Calculations on Sc5Mg6Zr [Cmmm, No. 65] with r2SCAN meta-GGA yield an electric field gradient Vzz at Zr of -1.13 ×10²¹ V/m², an asymmetry parameter of the electric field gradient at Zr of 0.76, a Zr quadrupolar coupling magnitude of 4.79 MHz and a highest Zr NQR frequency of 1.32 MHz.
With r2SCAN meta-GGA, we obtain for ScMnRh2 [Fm-3m, No. 225] a net magnetization of 1.1 Bohr magnetons per atom.
Calculations on La2Mn12GaGe11 [Cm] with r2SCAN meta-GGA yield a density of states at the Fermi level of 0.35 per eV per atom.
With r2SCAN meta-GGA, we obtain for Ag3TeS [R-3, No. 148] a S quadrupolar coupling magnitude of 33.4 MHz and a highest S NQR frequency of 16.7 MHz.
Calculations on Ti6ZnC4 [Cmcm, No. 63] with r2SCAN meta-GGA yield a Re εr at 633 nm wavelength of 5.5 and an optical dielectric constant (imaginary part, 633 nm) of 15.
Calculations on Ni8Pt2Si [C2/m, No. 12] with r2SCAN meta-GGA yield an average partial charge on nickel by Bader partitioning of 0.08 e, an average partial charge on platinum by Bader partitioning of -0.54 e and an average partial charge on silicon by Bader partitioning of 0.44 e.
With r2SCAN meta-GGA, we obtain for ilmenite-type magnesium metastannate [R-3, No. 148] a n(Sn 5s) per atom summed over filled states of 0.7, an occupied Sn 5s band centre relative to the VBM of -5.79 eV, a n(Sn 5p) per atom summed over filled states of 0.9, an occupied Sn 5p band centre relative to the VBM of -3.24 eV, a n(O 2p) per atom summed over filled states of 5.2 and an occupied O 2p band centre relative to the VBM of -1.74 eV.
With r2SCAN meta-GGA, we obtain for TaNi4Pt [F-43m] (remark: metallic, and in good metals electrons carry most of the heat) a K/μ of 2.07, a speed of longitudinal sound waves of 5.53 km s⁻¹, a shear-wave speed cs of 2.99 km s⁻¹, an average elastic wave velocity vm of 3.34 km s⁻¹, a Debye temperature of 434 K and a minimum lattice contribution to the thermal conductivity of 1.2 W/mK.
With r²SCAN+rVV10 shifted to the HSE06 gap, we obtain for C4H6Ag2Mo4N6O13 [P-1, No. 2] a static index of refraction (electronic only) of 2.09, an electronic dielectric constant of 4.36, an optical constant n at 589 nm of 2.17, an optical birefringence (λ → ∞) of 0.173, a double refraction for 589 nm light of 0.192 and a direct optical absorption onset E_onset at 1 μm⁻¹ of 3.17 eV.
With r2SCAN meta-GGA, we obtain for CaNi2Si3 [Cmcm] an ε″ (interband, 3 eV) of 14 and an ε″ (interband, 5 eV) of 9.1.
Calculations on YNiAu [C2/m, No. 12] with r2SCAN meta-GGA yield a shear modulus G of 32.9 GPa, a modulus of elasticity of 89.9 GPa, a Poisson's coefficient ν of 0.37, a calculated density of 10.2 g/cm³, a bulk modulus B of 110 GPa and a universal elastic anisotropy (AU) of 0.48.
Calculations on Ti3ZnC2 [P63/mmc] with r2SCAN meta-GGA yield a volume-normalized absorption cross section of a small nanosphere in water (400–700 nm) of 13 μm²/μm³ and a volume-normalized absorption cross section of a small nanosphere in water (700–1350 nm) of 7.7 μm²/μm³.
With r2SCAN meta-GGA, we obtain for Y4Co3Cu [Pmm2, No. 25] an electric field gradient Vzz at Cu of 2.64 ×10²¹ V/m², an asymmetry parameter of the electric field gradient at Cu of 0.28, a Cu quadrupolar coupling magnitude of 14.1 MHz and a highest Cu NQR frequency of 7.12 MHz.
With r²SCAN+rVV10, we obtain for GaPSe4 [P-42c] an electric field gradient Vzz at Se of 43.2 ×10²¹ V/m² and an asymmetry parameter of the electric field gradient at Se of 0.75.
With r²SCAN+rVV10 shifted to the HSE06 gap, we obtain for C4H17B11 [P21/m, No. 11] a static index of refraction (electronic only) of 1.80, an electronic dielectric constant of 3.25, an optical constant n at 589 nm of 1.84, an optical birefringence (λ → ∞) of 0.073, a double refraction for 589 nm light of 0.084 and an Abbe no. of 32.
With r2SCAN meta-GGA, we obtain for LaSeS [P21/c] a n(La 5d) per atom summed over filled states of 1.7, a n(La 4f) per atom summed over filled states of 0.2, an occupied La 4f band centre relative to the VBM of -2.40 eV, a n(Se 4p) per atom summed over filled states of 4.2, an occupied Se 4p band centre relative to the VBM of -3.39 eV and a n(S 3p) per atom summed over filled states of 4.7.